Calculations on C10H12INO6S (P1) with r²SCAN+rVV10 yield a nearest neighbours (H–N) of 1.03 Å, a nearest neighbours (C–H) of 1.08 Å, a nearest neighbours (C–O) of 1.22 Å, a nearest neighbours (C–C) of 1.39 Å, a nearest neighbours (O–S) of 1.44 Å and a nearest neighbours (H–O) of 1.75 Å.

Calculations on TlCd$_3$(CO$_3$)$_4$ (R32) with r2SCAN yield a sizes of spin moments (with spin-orbit coupling, Tl) of 0.20 μB.

With HSE06, we obtain for Fe$_4$O$_4$(AsO$_4$)$_3$ (P-43m) a sizes of the largest moments within atomic spheres (Fe) of 3.40 μB and a sizes of the largest moments within atomic spheres (O) of 0.23 μB.

With r2SCAN, we obtain for Ba$_2$SrGe$_6$ (Immm) an interband ε2 (3 eV) of 12 and an interband ε2 (5 eV) of 7.1.

Calculations on Pt$_6$AgB$_3$ (Cm) with r2SCAN yield a states at the Fermi level per eV per atom of its element (Pt 5d) of 0.28, a states at the Fermi level per eV per atom of its element (Ag 4d) of 0.073 and a states at the Fermi level per eV per atom of its element (B 2p) of 0.22.

With r2SCAN, we obtain for Sc$_3$Zr$_2$Sb$_3$ (P6$_3$/mcm) a states at Fermi level with spin-orbit coupling of 0.52 per eV per atom.

Calculations on Zr$_6$PtAs$_2$ (P-62m) with r2SCAN (remark: metallic, and in good metals electrons carry most of the heat) yield a bulk over shear modulus of 1.92, a longitudinal sound speed of 5.28 km/s, a transverse sound speed of 2.93 km/s, a mean sound speed of 3.26 km/s, a Debye temperature of 356 K and a minimum lattice thermal conductivity of 0.84 W/(m K).

Calculations on BiCu$_2$InSe$_4$ (I-42m) with r²SCAN+rVV10 yield a hole mass (in the ab plane) of 1.4 m_e and a hole mass (along c) of 1.5 m_e.

Calculations on ordered Cs$_{1.5}$Rb$_{0.5}$MnBr$_4$ (P-3m1) with HSE06 yield a sizes of the largest moments within atomic spheres (Mn) of 4.38 μB.

With r2SCAN, we obtain for AgZn$_2$Ga (R3m) a reflectance (450 nm) of 81 %, a reflectance (550 nm) of 79 %, a reflectance (633 nm) of 77 % and a reflectance (650 nm) of 77 %.

With r2SCAN, we obtain for CaCu$_2$Au$_4$ (I4/mmm) a states at Fermi level with spin-orbit coupling of 0.37 per eV per atom.

Calculations on Cu$_2$RhTeO$_6$ (P-1) with r²SCAN+U yield an electrons per atom (filled shells, Te 5p) of 1.3, a band centre from the valence band top (filled shells, Te 5p) of -6.62 eV, an electrons per atom (filled shells, O 2p) of 5.0 and a band centre from the valence band top (filled shells, O 2p) of -4.30 eV.

Calculations on Na4ThNp3S8 (R-3m) with r2SCAN yield a field gradient Vzz (Th) of 6.71 ×10²¹ V/m², a field gradient's asymmetry (Th) of 0.00, a quadrupole coupling size (Th) of 505 MHz and a highest NQR line (Th) of 151 MHz.

Calculations on Lu2Ta2O7Cl2 (C2/m) with r2SCAN yield a quadrupole coupling size (Ta) of 867 MHz, a highest NQR line (Ta) of 186 MHz, a field gradient Vzz (Cl) of -4.57 ×10²¹ V/m², a field gradient's asymmetry (Cl) of 0.66, a quadrupole coupling size (Cl) of 9.03 MHz and a highest NQR line (Cl) of 4.84 MHz.

Calculations on Tl$_4$PbU$_3$O$_{12}$ (Im-3m) with r2SCAN yield an energy above hull of 3 meV/atom, a cohesive energy of 5.47 eV/atom, a density of 9.47 g/cm³ and a formation energy with spin-orbit coupling of -2.366 eV/atom.

With r²SCAN+rVV10, we obtain for BaAc2MnS5 (I4/mcm) a theoretical least direct gap of 2.17 eV and a theoretical band gap with spin-orbit coupling of 1.86 eV.